Calculated properties

MACE-MPA-0 (machine-learned potential) run on HfPdNiAl (P-3m1) finished: C44 = 49.75 GPa, ν_H = 0.333, longitudinal sound velocity v_l (polycrystalline) = 4.916 km s⁻¹, transverse elastic wave velocity in the polycrystal = 2.460 km s⁻¹, Debye temperature from elastic wave velocities = 327.6 K
SevenNet-l3i5 (machine-learned potential) run on Mn3Sb2 (R-3m) finished: C44 = 63.16 GPa, ν_H = 0.248, longitudinal sound velocity v_l (polycrystalline) = 4.506 km s⁻¹, transverse elastic wave velocity in the polycrystal = 2.607 km s⁻¹, Debye temperature from elastic wave velocities = 346.1 K
r2SCAN meta-GGA run on AgIn2AsTe2 (I-4m2) finished: C44 = 22.33 GPa, ν_H = 0.317, longitudinal sound velocity v_l (polycrystalline) = 3.342 km s⁻¹, transverse elastic wave velocity in the polycrystal = 1.728 km s⁻¹, Debye temperature from elastic wave velocities = 181.3 K
GGA-PBEsol run on YHfCoAs2 (P63mc) finished: C44 = 86.10 GPa, ν_H = 0.250, longitudinal sound velocity v_l (polycrystalline) = 5.064 km s⁻¹, transverse elastic wave velocity in the polycrystal = 2.924 km s⁻¹, Debye temperature from elastic wave velocities = 367.4 K
MACE-MPA-0 (machine-learned potential) run on W5Ta4 (I4/mmm) finished: C44 = 92.80 GPa, Γ-point frequency of the computational cell's topmost phonon branch = 178.6 cm-1, ν_H = 0.345, longitudinal sound velocity v_l (polycrystalline) = 5.046 km s⁻¹, transverse elastic wave velocity in the polycrystal = 2.454 km s⁻¹, Debye temperature from elastic wave velocities = 319.7 K
PET-OMat-S (machine-learned potential) run on Sc4IrCu2In (R-3m) finished: C44 = 35.62 GPa, ν_H = 0.320, longitudinal sound velocity v_l (polycrystalline) = 4.607 km s⁻¹, transverse elastic wave velocity in the polycrystal = 2.371 km s⁻¹, Debye temperature from elastic wave velocities = 298.8 K
r2SCAN meta-GGA run on Mg2FeGa3 (P63/mmc) (remark: doubtful) finished: C44 = 39.86 GPa, ν_H = 0.305, longitudinal sound velocity v_l (polycrystalline) = 4.753 km s⁻¹, transverse elastic wave velocity in the polycrystal = 2.515 km s⁻¹, Debye temperature from elastic wave velocities = 329.8 K
MACE-MPA-0+D3(BJ) (machine-learned potential) run on CaMgP2Te6 (R3) finished: C44 = 15.91 GPa, Γ-point frequency of the computational cell's topmost phonon branch = 408.2 cm-1, ν_H = 0.269